Simulation summary

formula & symmetry & system & method & strain energy E$_{s}$ [meV/atom] & mean biaxial stress (tension positive) [GPa] \\
\hline
rhombohedral ordered In$_{0.6}$Ga$_{0.4}$As & No. 160 & (0001) biaxial strain, ε = -1.5% & SevenNet-l3i5 (machine-learned potential) & 3.784 & -1.509 \\